{"compound": "Ti2Sr2O5", "space_group": "P4_2/mmc, #131", "system": "species: H2O", "method": "r2SCAN", "energy given off on taking up H2O [eV per molecule]": 4.00, "mass that the first step takes up as H2O [%]": 2.3}